Computed values

We ran r2SCAN molecular dynamics on the recoil ejection of CuH from the surface of (111) surface of copper, initially bare, with 6.1 hydrogen atoms added per square nanometer (5.365 eV outward recoil normal to the surface applied to all of CuH including shared ligands, one trajectory, 9 Cu-Cu, 1 Cu-H, 2 H-Cu bonds to the surface, Cu 0.94 Å below the highest atom, A = 0.66 nm², T = 0 K, fragment tracked as kicked atoms plus retained ligands, lost pieces excluded) and found that its backward pull on the departing fragment at 13.99 fs is 0.70 eV/Å, its backward pull on the departing fragment at 27.11 fs is 0.59 eV/Å, its backward pull on the departing fragment at 40.22 fs is 1.86 eV/Å, its backward pull on the departing fragment at 55.62 fs is 2.14 eV/Å, its backward pull on the departing fragment at 75.42 fs is 1.95 eV/Å and its backward pull on the departing fragment at 99.62 fs is 1.58 eV/Å. We ran RPBE on r2SCAN geometries on vacancy-assisted rhodium migration in tetragonal Ti₂N (P4₂/mnm, #136) (occupying the Ti lattice site, associated with a missing Ti atom) (remark: not checked against measurements) and found that its solute–vacancy binding energy (positive = attractive) is 0.52 eV. We ran ωB97M-V/SMD//B3LYP-D4 on the intermediate in the aqueous cleavage of the Si-O bond of Si(OSiH3)(OH)2-OH (a cluster model of SiO2) by HO2⁻ (keeping its O-O bond) (3 further explicit waters, etchant at 1 mol/L, associative path; at this point: adduct) and found that its Wiberg bond order between the central Si and the leaving O is 0.69, its IAO partial charge of the central Si is 1.85 e and its charge of the departing O atom in the intrinsic atomic orbital basis is -0.92 e. When N2O adsorbed on Mo(110) precovered with 4.5 N(CH3)2 per nm² (1.12 nm² cell) is calculated with rev-vdW-DF2 (remark: an adsorbed state may be short-lived; it may split as it lands), the d(N_ads–Mo_surf), shortest is 2.06 Å, the N-N bond length of the adsorbed species is 1.43 Å and the d_N–O of the adsorbed species is 1.26 Å. When vacancy-assisted vanadium migration in orthorhombic MoN (Pnma, #62) (Mo-site substitution plus Mo vacancy, b < c < a cell convention) is calculated with PBEsol on r2SCAN geometries (remark: the same calculation in r2SCAN missed its lab check; the perfect host can distort, which makes this less sure), the E_a for diffusion at constant c_v is 2.66 eV. We ran transition-state theory on r2SCAN+rVV10 on the reaction In-O + H2S → In-SH + H-O of one molecule with one In-O bond in In₂O₃ in non-crystalline form (for a single typical 2.1 Å bond, target In 5-fold coordinated by O, leaving O 4-fold by In at 99°, 106° and 126° to the bond) (remark: not checked against measurements; a learned potential made the glass; other bonds change too; the search is unsure in glasses with a metal; no tunnelling or back reaction) and found that its log10 of the first-order rate constant in s⁻¹ at 400 °C for a molecule adjacent to the bond is 12.1 and its log10 of the first-order rate constant in s⁻¹ at 900 °C for a molecule adjacent to the bond is 12.6. When a gallium–vacancy defect pair (Ga_{Zn}–V_{O}) in wurtzite ZnO (total magnetic moment 0 μB for q = +3 and 1 μB for q = +2, metastable configuration at q = +2) is calculated with r2SCAN (remark: one charge is never the lowest (negative U); the pair isn't bound at some charges; such values missed their lab check), the lattice relaxation energy in charge state +3, starting from the relaxed structure of charge state +2 is 1.10 eV, the dimensionless Huang–Rhys coupling constant S for the defect relaxing in charge state +3 from its charge +2 geometry is 69, the effective vibrational quantum ħΩ at charge +3 along the generalized coordinate Q between charge states +3 and +2 is 14 meV and the effective vibrational quantum ħΩ at charge +2 along the generalized coordinate Q between charge states +3 and +2 is 13 meV. We ran r2SCAN ΔSCF on r2SCAN+rVV10 geometries on a surface Ti atom (bonded to 6 O; 1.5 Å below the adsorbate-free surface's top heavy atom) beside reacted NF3 (split into NO (with O from the slab, with no bond to the surface) and 3 × F (on Ti)) on (001)-oriented anatase TiO₂ after surface hydroxylation (4.7 × 10¹⁴ terminal OH groups/cm²) (surface coverage 0.78 nm⁻²) (remark: its lab check passed, but had no case like this; the real surface's full reconstruction is left out; other products may be lower; less sure for a transition metal in a compound) and found that its Ti 2p3/2 BE shift from the substrate signal is -0.05 eV, its initial-state component of the Ti 2p3/2 binding energy shift with respect to the substrate line is -0.35 eV and its final-state contribution to the Ti 2p3/2 core-level shift relative to the substrate peak is 0.30 eV. When layered hexagonal (held flat) GaN with Mg on 16.7% of the cation sites and Ta on 8.33% of the cation sites (stress-free, one quasi-random Ga36Mg8Ta4N48 cell) is calculated with r2SCAN+rVV10, the unit-cell volume per cation site is 22.53 Å^3 and the lattice constant ratio (c/a) is 1.341. We ran a mean-field microkinetic model on rev-vdW-DF2 (worse than guessing on published processes) on thermal ALD of CoSi2 on Co/Si-terminated CoSi2(110) from Co(acac)3, then SiHCl3, then H2 (doses: 10 Pa for 2 s then 100 Pa for 10 s then 100 Pa for 10 s, with 5 s purges, acac: acetylacetonate) (remark: this model missed its lab check; the model has no sink for the precursor's carbon, so any that stays limits growth; some by-products' volatility is assumed; saturation is unsure, as dense layers rebuild the surface; no growth of CoSi2, with solid C favoured; that may be false, as this functional puts deposition too far uphill) and found that its net Co deposition per ALD cycle at 200 °C is 0.00 atoms/nm², its net Si deposition per ALD cycle at 200 °C is 0.00 atoms/nm², its net Co deposition per ALD cycle at 300 °C is 0.00 atoms/nm² and its net Si deposition per ALD cycle at 300 °C is 0.00 atoms/nm². When the reaction Ru(PhEt)(chd)* → Ru(cyclo[C(CH2CH2)CHCHCHCHCH])(chd)* + H* on Ru(10-15) precovered with 11.8 H per nm² (1.69 nm² cell, PhEt: ethylbenzene, chd: 1,3-cyclohexadiene) is calculated with RPBE//rev-vdW-DF2 (remark: an adsorbate's ring lies on the surface, and has nearly left its metal), the activation energy from the adsorbed reactant is 1.09 eV. We ran r2SCAN ΔSCF on r2SCAN+rVV10 geometries on a C atom (bonded to 2 O and C) of intact adsorbed EtCOOH on fluorinated monoclinic HfO2(-111), with 18.3 F per nm² (coverage 0.76 per nm²) (remark: not checked against measurements; the surface is metastable, as it has a lower form; a bond of the surface opens) and found that its initial-state part of the C 1s shift (relative to C bonded to 2 O and C in gaseous EtCOOH) is 2.52 eV. When an O atom (bonded to 1 Ga and 2 Zn; 3.64 Å from the defect) at an O vacancy holding two H (charge 0; as one H on metal and a hydroxyl; the missing O was bonded to 2 In and 1 Ga; nearest metals Ga at 1.9 Å, In at 2.3 Å, In at 2.5 Å, Zn at 3.2 Å and Zn at 3.8 Å) in a-InGaZnO (In:Ga:Zn = 5:1:6) is calculated with HSE06 on r2SCAN geometries (remark: such values missed their lab check; a learned potential made the glass; it may ionize in a larger cell), the C_Q(¹⁷O) is 2.82 MHz. When a free-standing 0.64 nm diameter [110] nanowire of Mo3Al (Pm-3n) (15 atoms per repeat, as Al4Mo11) is calculated with r2SCAN (remark: another spin state competes), the density of states at the Fermi level is 0.792 states/(eV atom). We ran rev-vdW-DF2 on adsorbed CH₃CH(CH₃)OH on the iridium (111) surface already bearing 1.9 methylcyclopentadienyl groups per square nanometer (surface cell area 1.61 nm²) (remark: this method missed its lab check on clean surfaces; the clean surface's cell may differ in width; it binds differently on the clean surface) and found that its adsorption energy difference from the bare surface (positive if weaker) is 0.23 eV. When Al(CH3CH(CH2)CH3)3 adsorbed on Al/Sc-terminated Al3Sc(111) precovered with 6.9 Br per nm² (surface cell area 2.03 nm²) is calculated with optB88-vdW//rev-vdW-DF2 (remark: the same calculation in rev-vdW-DF2 missed its lab check on clean surfaces; it binds differently on the clean surface), the adsorption energy difference from the bare surface (positive if weaker) is 0.61 eV.